DFT results

Calculations on orthorhombic K2PtP2 in Cmcm with SCAN+rVV10 (remark: doubtful) yield a hole mass (harmonic mean over directions) of 0.360 m_e.

Calculations on monoclinic RaS2 in C2/c with optB86b-vdW (remark: doubtful) yield a hole mass (harmonic mean over directions) of 1.799 m_e.

With PBEsol, we obtain for MgLa2ZrO6 in C2/m (remark: doubtful) a hole mass (harmonic mean over directions) of 1.879 m_e.

With HLE17, we obtain for monoclinic SnTi2S6 in C2/m (remark: doubtful) a hole mass (harmonic mean over directions) of 0.660 m_e.

With PBEsol, we obtain for orthorhombic SrZnC2N4 in Cmcm a hole mass (harmonic mean over directions) of 1.572 m_e, a shear modulus (Hill average) of 18.95 GPa, a Young's modulus (Hill average) of 52.28 GPa, a Poisson's ratio (Hill average) of 0.379, a longitudinal speed of sound in a polycrystal of 5.326 km/s and a transverse speed of sound in a polycrystal of 2.349 km/s.

With EV93, we obtain for triclinic GaPO2S2 in P1 a hole mass (harmonic mean over directions) of 1.413 m_e.

With WC, we obtain for K2RbSc3S6 in Cm (remark: doubtful) a hole mass (harmonic mean over directions) of 0.574 m_e.

With MVS, we obtain for Ag2LiGaF6 in Fm-3m (remark: doubtful) a hole mass (harmonic mean over directions) of 2.901 m_e.

With MS1, we obtain for BaSnF4 in P4/mmm a hole mass (harmonic mean over directions) of 1.927 m_e.

With PBEsol, we obtain for triclinic MgGaAlSe2Te2 in P1 a hole mass (harmonic mean over directions) of 0.836 m_e, a shear modulus (Hill average) of 16.64 GPa, a Young's modulus (Hill average) of 42.41 GPa, a Poisson's ratio (Hill average) of 0.275, a longitudinal speed of sound in a polycrystal of 3.455 km/s and a transverse speed of sound in a polycrystal of 1.926 km/s.

Calculations on MgCuInTe3 in Cm with LDA yield a hole mass (harmonic mean over directions) of 0.169 m_e.

With r2SCAN+SOC, we obtain for trigonal Cd2Pb2STe3 in P3m1 a hole mass (harmonic mean over directions) of 0.328 m_e.

With rVV10, we obtain for rhombohedral Sr2HgI4 in R-3m a hole mass (harmonic mean over directions) of 0.694 m_e, a shear modulus (Hill average) of 5.95 GPa, a Young's modulus (Hill average) of 15.43 GPa, an elastic constant C11 of 23.26 GPa and an elastic constant C12 of 7.34 GPa.

With r2SCAN, we obtain for orthorhombic Ga3BP4 in Amm2 a hole mass (harmonic mean over directions) of 0.237 m_e.

With GLLB-SC, we obtain for trigonal Zn6SeTe5 in P3m1 a hole mass (harmonic mean over directions) of 0.258 m_e.

With HSE06, we obtain for tetragonal Ga4As2BiP in I-4 a hole mass (harmonic mean over directions) of 0.094 m_e and an energy of mixing from Ga2AsBi and Ga2AsP in the I-42d structure of 35.26 meV/atom.